DFT results

Q: What does r²SCAN give for the CoMnC (001) surface in P21/c, monoclinic?
A: The E_surf is 1.64 J/m2.

Q: What does r²SCAN give for the BiY3O3 (100) surface in C2/m, monoclinic?
A: The E_surf is 0.77 J/m2.

Q: What does r²SCAN give for the Ir5Ni24 (211) surface in I-43m, cubic?
A: The E_surf is 2.37 J/m2.

Task: estimate the r²SCAN result for the In2HgCu2S5 (71-2) surface in Cm, monoclinic.
Answer: E_surf 0.47 J/m2

Task: estimate the GGA-PBEsol result for the HfLuN2 (10-14) surface in R-3m, rhombohedral.
Answer: E_surf 1.53 J/m2

Q: What does r²SCAN give for the (001) surface of ScB4 in P4/mbm?
A: The E_surf is 2.03 J/m2.

Task: estimate the r²SCAN result for the (11-20) surface of ZnGa6ON6 in P63.
Answer: E_surf 1.67 J/m2

Q: What does r²SCAN give for a (310) slab of MnSi2 (manganese disilicide) in Cmce, orthorhombic?
A: The E_surf is 1.83 J/m2.

Task: estimate the r²SCAN result for the AlBe3CuO5 (11-23) surface in R3m, rhombohedral (remark: may be polar).
Answer: E_surf 1.88 J/m2

Task: estimate the r²SCAN result for the Al2Pt2Ca (104) surface in I4/mmm, tetragonal.
Answer: E_surf 1.25 J/m2

Task: estimate the r²SCAN result for the Pd4LaCsSi4 (001) surface in P4/mmm, tetragonal (another cut).
Answer: E_surf 0.49 J/m2

Task: estimate the r²SCAN result for the (102) surface of TmZrGe4 in Amm2 (another cut).
Answer: E_surf 1.15 J/m2

Q: What does r²SCAN give for the YGd3O6 (21-31) surface in R-3, rhombohedral?
A: The E_surf is 1.23 J/m2.

Q: What does r²SCAN give for the Ru4CdPb3O14 (100) surface in Pmna, orthorhombic?
A: The E_surf is 1.01 J/m2.

Task: estimate the r2SCAN+rVV10 result for the Hg2Ag2Zr15Sb (0001) surface in R-3m, rhombohedral.
Answer: E_surf 1.82 J/m2

Q: What does r²SCAN give for the TaGa4Zn8Sb3N16 (120) surface in P1, triclinic?
A: The E_surf is 1.32 J/m2.

Q: What does r²SCAN give for the W3TaHf2 (11-20) surface in R-3m, rhombohedral?
A: The E_surf is 3.06 J/m2.

Task: estimate the r²SCAN result for the CaBaNI (10-14) surface in R3m, rhombohedral.
Answer: E_surf 0.24 J/m2

Q: What does r²SCAN give for the SnCuNaTe2 (101) surface in Pnma, orthorhombic?
A: The E_surf is 0.16 J/m2.

Task: estimate the r2SCAN+rVV10 result for the alpha-quartz-type beryllium fluoride (11-20) surface.
Answer: E_surf 1.00 J/m2

Task: estimate the r2SCAN+rVV10 result for the Bi2SnMg (112) surface in I-42d, tetragonal.
Answer: E_surf 0.47 J/m2

Q: What does r²SCAN give for the (331) surface of Pb2Pa2O7 in Fd-3m?
A: The E_surf is 0.74 J/m2.

Task: estimate the r²SCAN result for the Al5In3O12 (100) surface in Ia-3d, cubic.
Answer: E_surf 1.73 J/m2

Q: What does r2SCAN+rVV10 give for the (101) surface of ZnBe4Se5 in P21?
A: The E_surf is 0.63 J/m2.

Task: estimate the r2SCAN+rVV10 result for the BiTe2 (10-10) surface in P-3m1, trigonal.
Answer: E_surf 0.24 J/m2

Task: estimate the r2SCAN+rVV10 result for the CuLi3O3 (221) surface in P42/mnm, tetragonal (remark: perhaps lowered by a distortion).
Answer: E_surf 0.07 J/m2

Task: estimate the r²SCAN result for the (0001) surface of Zr5Mo2Si2C6 in P63/mmc.
Answer: E_surf 1.49 J/m2

Q: What does r²SCAN give for the Al2RhLi (110) surface in Cmcm, orthorhombic?
A: The E_surf is 1.19 J/m2.

Q: What does r²SCAN give for the PtNb (001) surface in P4/nmm, tetragonal?
A: The E_surf is 1.49 J/m2.

Task: estimate the r²SCAN result for the (010) surface of AlP in Pbam.
Answer: E_surf 0.45 J/m2

Q: What does r²SCAN give for the Bi3GeVMoO12 (010) surface in P2, monoclinic (remark: may be polar)?
A: The E_surf is 0.38 J/m2.

Q: What does r2SCAN+rVV10 give for a (011) slab of ZrBr2 (zirconium dibromide) in P-1, triclinic?
A: The E_surf is 0.24 J/m2.